Simulation summary

With r2SCAN meta-GGA, we obtain for ZnIn2S2Se2 (P1) a lowest q = 0 optical phonon frequency ν_opt (minus sign if imaginary) of 74.00 cm⁻¹.